With r2SCAN meta-GGA, we obtain for an O atom (neighbours Ga at 1.85 Å (which has 4 O), Zn at 1.87 Å (3 O), Ga at 2.13 Å (5 O), In at 2.28 Å (6 O)) in amorphous InGaZnO4 of low density (5.53 g/cm³) (defect-free, quenched sample 3) (remark: not checked against measurements; a learned potential made the glass) an O 1s binding energy shift in the initial-state approximation, relative to the O mean in the pristine film of 0.17 eV.